Ag2Ni5O12 in P-1; DFT-r2SCAN; magnetic moment per atom: 0.11 μB/atom
monoclinic AgCsS3 in C2/c; r2SCAN+rVV10; magnetic moment per atom: 0.00 μB/atom
ScPdSi in P-62m; DFT-r2SCAN; magnetic moment per atom: 0.00 μB/atom
triclinic Br4FeRb2 in P-1; r2SCAN+U (remark: the magnetic order is undecided); magnetic moment per atom: 0.00 μB/atom
triclinic B2BeO4 in P-1; DFT-HSE06; magnetic moment per atom: 0.00 μB/atom
tetragonal CoMnSn2Th in I4/mmm; DFT-r2SCAN (remark: the magnetic order is undecided); magnetic moment per atom: 0.00 μB/atom
orthorhombic BeIrTa in Pnma; DFT-PBEsol; magnetic moment per atom: 0.00 μB/atom
hexagonal HfPdZn in P-62m; DFT-r2SCAN; magnetic moment per atom: 0.00 μB/atom